| Compound | System | Theory | Remark | Result |
|---|---|---|---|---|
| Ru(0001), with a quarter layer of O in hcp hollows (2×2) | band of the symmetric N-C stretch of CH3 bonded to N (4 modes per cell) at the reacting site after the step Hf(NMe2)4 → Hf(NMe2)3* + NMe2*, 1.0 nm² cell | DFT-PBEsol | the product may have lower forms | mean length of the stretching bonds 1.455 Å |
| hydroxylated α-cristobalite SiO$_2$(101) (single silanols, 4.9 OH/nm²) | band of the O-H stretch of weakly hydrogen-bonded OH bonded to Si (the higher in wavenumber of 2 such; one mode per cell) at the reacting site before the step Hf-O-H* + TiCl4 → Hf-O-TiCl3* + HCl (earlier: HfCl4 binds at O-H and loses Cl as HCl, then H2O replaces the grafted group's Cl with OH, releasing HCl (three times)), 1.6 nm² cell | rev-vdW-DF2 | - | mean length of the stretching bonds 0.975 Å |
| amorphous InGaZnO$_4$ surface with 6.9 OH groups per nm² | band of the O-H stretch of weakly hydrogen-bonded OH bonded to Ga (one mode per cell) at the reacting site before the step O-H* + O-AlMe2* → (O)2AlMe* + CH4 (earlier: AlMe3 monomer binds at O-H and loses Me as CH4), 1.2 nm² cell | r2SCAN+rVV10 | one small patch, and a learned potential made the glass | mean length of the stretching bonds 0.964 Å; hydrogen-bond length from H to C 2.48 Å |
| OH-modified Si(111) with one Si–OH bond at every surface Si atom | band of the O-H stretch of OH bonded to Si (5 modes per cell) at the reacting site before the step O-H* + MoO2Cl2 → O-MoO2Cl* + HCl, 1.2 nm² cell | rev-vdW-DF2 | an idealized termination | mean length of the stretching bonds 0.976 Å |
| hydroxylated monoclinic HfO2(-111), with 2.3 terminal OH and 2.3 bridging OH per nm² | band of the Hf-O stretch of OH bonded to Hf (mixed with the torsion of OH bonded to Hf; one mode per cell) at the reacting site before the step O-H* + AlMe3 → O-AlMe2* + CH4, 1.3 nm² cell | rev-vdW-DF2 | - | mean length of the stretching bonds 2.050 Å |
| adsorbate-free Mo(110) | band of the Al-C stretch of CH3 bonded to Al and Mo (mixed with the Mo-C stretch of CH3 bonded to Al and Mo; one mode per cell) at the reacting site after the step AlHMe2 → AlMe2* + H*, 1.1 nm² cell | rev-vdW-DF2 | the product may have lower forms | mean length of the stretching bonds 2.099 Å |
| (0001) surface of β-Si$_3$N$_4$ bearing 6.0 NH$_2$ and 6.0 NH per square nanometer | band of the Si-N stretch of NH2 bonded to Si (mixed with the bend of NH bonded to two Si; motion of the slab's own bonds; 2 modes per cell) at the reacting site after the step N-HfCl3* + NH3 → N-HfCl2(NH2)* + HCl (earlier: HfCl4 binds at N-H and loses Cl as HCl), 1.5 nm² cell | rev-vdW-DF2 | the product may have lower forms | mean length of the stretching bonds 1.751 Å |
| bare Al(111) | band of the antisymmetric C-H stretch of CH3 bonded to N (2 modes per cell) at the reacting site after the step SiMe3(NMe2) → SiMe3* + NMe2*, 1.1 nm² cell | DFT-PBEsol | the product may have lower forms | mean length of the stretching bonds 1.108 Å |
| adsorbate-free Rh(111) | band of the C-H stretch of CH bonded to two C and Ru (5 modes per cell) at the reacting site after the step RuCp2 → Ru(C5H5)* + C5H5*, 1.0 nm² cell | r2SCAN+rVV10 | the product may have lower forms | mean length of the stretching bonds 1.080 Å; Cartesian force constant between the bond's two atoms (along the bond) 34.0 eV/Å² |
| La$_2$O$_3$(0001) (hexagonal, hydroxylated, 10.0 OH/nm²) | band of the antisymmetric La-O stretch of O bonded to three La and Si (mixed with the skeletal bend at Si bonded to three C and O; skeletal bend at La bonded to six O; one mode per cell) at the reacting site after the step O-H* + SiMe3(NMe2) → O-SiMe3* + HNMe2, 1.2 nm² cell | rev-vdW-DF2 | one of several forms of this termination; the product may have lower forms | mean length of the stretching bonds 2.874 Å |